Q: What does PBEsol on rescaled RPBE geometries give for I_i in nickel (Ni) in No. 225 (ferromagnetic, I takes a site of Ni and pushes that atom out, under 1 bar each of HI and H2, if no compound forms) (remark: not checked against measurements; the lowest interstitial has a host atom off its site, which may take a high barrier to reach; in the undisturbed crystal it would dissolve less, bind to vacancies more strongly and perhaps move faster; the small cell strains the interstitial, raising its energy)?
A: The base-10 logarithm of the solid solubility of iodine at 100 °C in atoms per matrix atom is -94.6, the base-10 logarithm of the solid solubility of iodine at 400 °C in atoms per matrix atom is -54.1 and the base-10 logarithm of the solid solubility of iodine at 800 °C in atoms per matrix atom is -35.2.

Q: What does r²SCAN give for I_i in trinickel aluminide (Ni3Al) in No. 221 (I takes a site of Al and pushes that atom out, under 1 bar of I2, if no compound forms) (remark: not checked against measurements; run without spin, though r2SCAN would give the crystal moments; the lowest interstitial has a host atom off its site, which may take a high barrier to reach; in the undisturbed crystal it would dissolve less, bind to vacancies much more strongly and perhaps move faster; the small cell strains the interstitial, raising its energy)?
A: The base-10 logarithm of the solid solubility of iodine at 100 °C in atoms per matrix atom is -91.9, the base-10 logarithm of the solid solubility of iodine at 400 °C in atoms per matrix atom is -52.5 and the base-10 logarithm of the solid solubility of iodine at 800 °C in atoms per matrix atom is -34.2.

Q: What does PBEsol on rescaled r2SCAN geometries give for I_i in platinum (Pt) in No. 225 (under 1 bar each of HI and H2, if no compound forms) (remark: not checked against measurements; run without spin, though r2SCAN would give the crystal moments; the small cell strains the interstitial, raising its energy)?
A: The base-10 logarithm of the solid solubility of iodine at 100 °C in atoms per matrix atom is -109.5, the base-10 logarithm of the solid solubility of iodine at 400 °C in atoms per matrix atom is -62.8 and the base-10 logarithm of the solid solubility of iodine at 800 °C in atoms per matrix atom is -41.1.

Task: estimate the r2SCAN+rVV10 on rescaled r2SCAN geometries result for I_i in iridium dioxide (IrO2) in No. 136 (under 1 bar of I2, if no compound forms) (remark: not checked against measurements; the small cell strains the interstitial, raising its energy).
Answer: base-10 logarithm of the solid solubility of iodine at 100 °C in atoms per matrix atom -119.3, base-10 logarithm of the solid solubility of iodine at 400 °C in atoms per matrix atom -68.5 and base-10 logarithm of the solid solubility of iodine at 800 °C in atoms per matrix atom -44.8